compound, symmetry, functional, CBM effective mass [m0]
AuRuS2O8, "P-1, triclinic", r2SCAN, 46.00